Computed values

With PET-OMAD-S (machine-learned potential), we obtain for a germanium atom occupying an aluminum lattice site (4-fold site) in Al4CuPt in No. 166 (1 in 16) a substitution energy of 0.5 eV. With DFT-PBEsol, we obtain for Zn substituting for Al in AlSb in F-43m (1 in 16) a substitution energy of 0.5 eV. With DFT-PBEsol, we obtain for a phosphorus atom occupying a carbon lattice site (next to 2 Mo and 4 W) in MoWC in No. 119 (1 in 10) a substitution energy of 2.1 eV. Calculations on an antimony atom occupying a silicon lattice site in cubic strontium disilicide (1 in 16) with PBE+D3(BJ) (remark: doubtful: it includes the strain energy of another functional's geometry) yield a substitution energy of 0.5 eV. Calculations on a tin atom occupying a gallium lattice site in ordered In0.25Ga0.25Al0.5N in No. 6 (1 in 4) with DFT-PBE (remark: doubtful: it includes the strain energy of another functional's geometry) yield a substitution energy of 2.6 eV. With DFT-PBE, we obtain for an yttrium atom occupying a hafnium lattice site in HfSiC2 in No. 160 (under +2.25% of biaxial strain in the (0001) plane (on the ordered crystal's own axes), 1 in 7) a substitution energy of 1.9 eV. Calculations on a copper atom occupying a magnesium lattice site (site 2 of 3) in ordered Mg0.375Zn0.625O in No. 6 (1 in 6) with DFT-PBEsol yield a substitution energy of 5.1 eV. Calculations on a bismuth atom occupying a silicon lattice site in fluorite-type nickel disilicide (1 in 16) with DFT-PBE yield a substitution energy of 2.7 eV.